Formula, Symmetry, Case, Functional, "E_form (mid-gap Fermi level, growth conditions favoring the defect) [eV]"
antifluorite potassium selenide, Fm-3m, potassium vacancy (VK), "the study of a defect (r²SCAN+rVV10, against HSE06's band edges, with one trapped carrier's self-interaction removed)", 0.78
Mg2N2Sr, P-3m1, interstitial hydrogen atom (H_i), "the study of a defect (r²SCAN, against HSE06's band edges)", 0.79